DFT results

step in which adsorbed Al(C2H5)3 and adsorbed TiF4 react to give adsorbed Al(C2H5)3F and adsorbed TiF3 on Al-terminated Al3Ti(110) by harmonic transition-state theory on rev-vdW-DF2 (remark: this method missed its lab check on barriers; only an estimate, as no saddle converged; a reactant or product has no intact minimum) => log10 of the reverse reaction rate per site in s⁻¹ at unit coverages and 300 °C 7.0
thermal ALD of TiAl on Al-terminated γ-TiAl(110) from Ti(N(CH3)2)4, then AlH3(N(CH3)3), doses: 10 Pa for 2 s then 100 Pa for 10 s, with 5 s purges by a mean-field microkinetic model on RPBE//rev-vdW-DF2 (worse than guessing on published processes) (remark: this model missed its lab check; the model has no sink for the precursor's carbon, so any that stays limits growth; some by-products' volatility is assumed; saturation is unsure, as dense layers rebuild the surface; no growth of TiAl, with solid TiH2 favoured; that may be false, as this functional puts deposition too far uphill; not yet steady) => net GPC (Al, 100 °C) 0.0081 atoms/nm², net GPC (Ti, 100 °C) 0.00 atoms/nm²
amorphous In-Ga-Zn-O (In:Ga:Zn = 2:3:1), 13 O atoms (those within 4 Å of the defect) at interstitial H (charge -1; as H on metal; nearest metals Zn at 1.6 Å, Ga at 1.9 Å, Zn at 2.3 Å, Ga at 2.8 Å and Ga at 3.0 Å) by r²SCAN (remark: not checked against measurements; a learned potential made the glass; usually not the lowest form at this charge; without the cell's charged background, about 0.2 eV higher per unit of positive charge) => average initial-state O 1s BE shift vs. the same atoms in the defect-free cell -0.22 eV
bare W(110), reaction Hf(MeCp)2Me2 → Hf(MeCp)2Me* + Me* (Hf(MeCp)2Me2 = dimethylbis(methylcyclopentadienyl)hafnium), 1.13 nm² cell by r2SCAN+rVV10 (remark: not checked against measurements) => reaction energy with the products still adsorbed and the surface annealed, referenced to the separated reactants -4.78 eV
aqueous [Ge(H2PO4)(OH)3(H2O)] complex, trigonal bipyramidal, singlet, ligand bound by 1 phosphoryl O, protonated at phosphoryl O ×2; ligand, in any protonation state: phosphate by ωB97M-V/SMD//B3LYP-D4 with 12 explicit outer waters => summed IAO partial charge of the outer waters 0.38 e
aluminum (100) surface, bare before adsorption, with 18.9 × 10¹⁴ O atoms/cm² adsorbed, removal of one surface atom as AlO(g), 1.27 nm² supercell by RPBE//r2SCAN+rVV10 (remark: not checked against measurements; a rebuilt layer, which a real surface needn't reach; an upper bound) => removal energy of the most easily removed site found, with surface species providing any ligands 5.40 eV
gaseous W(CO)(NO), name: carbonyl(nitrosyl)tungsten by B2GP-PLYP-D3(BJ)//ωB97X-D3(BJ) (remark: the quartet is spin-contaminated, so the true gap may differ much; spin-contaminated) => quartet–doublet electronic energy gap (EQ − ED) 0.58 eV
initially bare Si0.5Ge0.5(100), with buckled dimers (p(2×2)), after adsorbing 3.3 HF per nm², removal of one surface atom as GeF4(g), 1.23 nm² supercell by r2SCAN+rVV10 (remark: not checked against measurements; an upper bound; one random arrangement of the alloy) => removal energy of the most easily removed site found, with surface species providing any ligands 9.24 eV
polar HfO2 (Pca2_1, No. 29) with 12.5% Al occupancy of the cation positions, the dopants grouped on adjoining sites and 3.12% of the O positions left empty to compensate, zero stress, Hf28Al4O62 supercell, single domain, axis 1 ∥ long axis, axis 3 ∥ P (fluorite reference) by r2SCAN+rVV10 (remark: not checked against measurements) => piezoelectric tensor component e33 -1.50 C/m2, piezoelectric tensor component e31 -1.48 C/m2, piezoelectric tensor component e32 -1.10 C/m2, piezoelectric tensor component e15 -0.24 C/m2, piezoelectric tensor component e24 0.46 C/m2
aqueous [Cu(S2O3)(H2O)3] complex, square pyramidal, doublet, ligand bound by 1 S and 1 sulfuryl O; ligand, in any protonation state: thiosulfate by ωB97M-V/SMD//B3LYP-D4 with 12 explicit outer waters => summed IAO partial charge of the outer waters 0.17 e
bare NiAl(110) surface, surface Ni atom (bonded to 6 Al and 4 Ni, and to In of the adsorbate; 0.2 Å below the adsorbate-free surface's top heavy atom) beside intact adsorbed InCl3, adsorbate coverage of 1.08 per nm² by RPBE ΔSCF on r2SCAN+rVV10 geometries (remark: its lab check passed, but had no case like this) => Ni 2p3/2 BE (vs. EF, one-point calibration to experiment) 853.02 eV, XPS chemical shift of Ni 2p3/2 from the substrate component 0.15 eV
H2O adsorbed on bare tetragonal SrTiO3(001), SrO-ended, coverage 0.83 per nm², intact by r2SCAN+rVV10 (remark: the real surface's reconstruction is left out; at best metastable, as a reacted form is lower in r2SCAN+rVV10) => min. d(O–Sr), adsorbate O to surface Sr 2.71 angstrom, min. d(H–Sr), adsorbate H to surface Sr 2.54 angstrom, shortest H···O hydrogen-bond distance in O-H···O, adsorbate as donor 1.59 angstrom, maximum adsorption-induced O–H bond length change 0.062 angstrom